Calculated properties

1. the gas-phase dissociative electron attachment e⁻ + PH2(NEtMe) → PH(NEtMe)⁻ + H: r2SCAN-D4//ωB97X-D3(BJ) (remark: not checked against measurements) thermodynamic threshold energy at 0 K 2.33 eV
2. ZrO₂ in the tetragonal P42/nmc structure with Y replacing 12.5% of the cations, charge-balanced by vacancies on 3.12% of the O sites, clamped to the polar phase's (001) plane at +2% biaxial strain, in its own lowest orientation, one quasi-random Zr28Y4O62 cell: r2SCAN+rVV10 (remark: not checked against measurements; the tetragonal cell is distorted, and is tetragonal only on average) tr(ε∞)/3 4.82
3. tetragonal HfO₂:Si (P42/nmc, Si at 3.12% of cations), stress-free, one quasi-random Hf31SiO64 cell: hybrid DFT (HSE06) (remark: not checked against measurements; the tetragonal cell is distorted, and is tetragonal only on average) computed Eg (counting any defect levels) 6.11 eV
4. α-Al2O3 (R-3c), C on Al's site next to interstitial O, charge +2, spin 1/2, about C1 symmetry, nucleus: Al with 6 O at 1.85 to 1.99 Å, 1.86 Å from the atom with the most spin: r2SCAN on HSE06 geometries (remark: the isotropic part lacks core polarization) a_iso(²⁷Al) -19.4 MHz, axial part b of the aluminum-27 hyperfine interaction (A∥ = A_iso + 2b) 1.28 MHz